Calculated properties

compound  symmetry  case  method  remark  substitution energy [eV]
bismuth orthoborate  P2<sub>1</sub>/c  As-on-Bi substitution, 1 out of 8  PBEsol  -  0.84
1T-zirconium ditelluride  P-3m1  Ta-on-Zr substitution, 1 out of 9  r²SCAN+D3(BJ)  -  2.24
NbMo<sub>3</sub>Se<sub>7</sub>Te  P1  Sc-on-Mo substitution (next to 5 Se and 1 Te), 1 out of 6  HSE06+D3(BJ)  doubtful: it includes the strain energy of another functional's geometry  0.01
Sr-Pd-Au-In compound Sr<sub>2</sub>PdAuIn<sub>4</sub>  Amm2  Pt-on-Pd substitution, 1 out of 4  r²SCAN  -  -0.39
copper gallium tin oxide (CuGaSn<sub>2</sub>O<sub>6</sub>)  R3  Hg-on-Ga substitution, 1 out of 4  r²SCAN  -  3.68
α-lead(II) oxide  -  Cd-on-Pb substitution, 1 out of 16  r²SCAN+rVV10  -  0.93
Ga<sub>6</sub>AlP<sub>2</sub>As<sub>5</sub>  Cm  Zn-on-Ga substitution (site 6 of 6), 1 out of 12  r²SCAN+D3(BJ)  -  0.95
Lu2ScAlO6  C2/m  Zr substituting for Sc, 1 in 4  HSE06  -  2.53
Hf-Pd-Sn compound HfPd<sub>9</sub>Sn<sub>2</sub>  P4/mmm  As-on-Sn substitution, 1 out of 4  vdW-DF2  doubtful: it includes the strain energy of another functional's geometry  1.25
W-Ag compound W<sub>4</sub>Ag  I4/m  Cu-on-Ag substitution, 1 out of 5  r²SCAN  -  -0.79
Pb8Sn2Se5Te5  P1  S substituting for Te (site 2 of 5), 1 in 10  r²SCAN  doubtful: it includes the strain energy of another functional's geometry  -0.10
MgYPd2  P4/mmm  Sn substituting for Mg, 1 in 8  PBEsol  -  0.02
AuAg7  Fm-3m  Pt substituting for Ag (next to 12 Ag), 1 in 28  PET-OMat-S (machine-learned potential)  -  -0.11
manganese zinc tungsten oxide (MnZn<sub>2</sub>WO<sub>6</sub>)  R3  Ag-on-Mn substitution, 1 out of 4  PBEsol  not the ground state  2.47
hafnium zirconium chromium nitride (Hf<sub>2</sub>Zr<sub>3</sub>CrN<sub>6</sub>)  P-3m1  vanadium-on-Hf substitution, 1 out of 6  MACE-MPA-0 (machine-learned potential)  -  1.70
lanthanum zirconium silicide (LaZrSi)  P4/nmm  Ta-on-Zr substitution, 1 out of 8  optPBE-vdW  doubtful: it includes the strain energy of another functional's geometry  0.42
Ti<sub>4</sub>N<sub>2</sub>PSb  P-6m2  C-on-P substitution, 1 out of 4  r²SCAN+rVV10  -  2.20
ordered Ga<sub>0.5</sub>Al<sub>0.5</sub>Sb  I-42d  Ti-on-Al substitution, 1 out of 10  r²SCAN  -  0.95
Au-Al compound AuAl  P-6m2  Ge-on-Al substitution, 1 out of 12  PBEsol  -  0.92
BaAg2SnS3Se  P1  Cu substituting for Ag (site 2 of 2), 1 in 8  PET-OMat-S (machine-learned potential)  -  0.01
davemaoite (calcium metasilicate)  Pm-3m  Re-on-Si substitution, 1 out of 8  PBEsol  -  5.96
fluorite-type cobalt disilicide  -  Ti-on-Si substitution, 1 out of 16  HSE06  -  -0.03
scandium palladium silicide (Sc<sub>5</sub>Pd<sub>4</sub>Si<sub>6</sub>)  C2/m  Ti-on-Sc substitution (12-fold site), 1 out of 10  r²SCAN  -  0.64
Cd<sub>4</sub>Zn<sub>2</sub>STe<sub>5</sub>  P1  Al-on-Zn substitution (site 1 of 2), 1 out of 6  PET-MAD-S 1.6 (machine-learned potential)  -  0.26